First-principles data

Calculations on Sn2GeSi [P-1, triclinic] with DFT-r2SCAN yield a D_calc of 4.95 g/cm^3, a decomposition energy ΔE_d (compound minus competing phases) of 57 meV atom⁻¹, a cohesive energy per atom of 3.71 eV/atom and an electronic density of states at the Fermi level N(E_F) of 0.03 per eV per atom.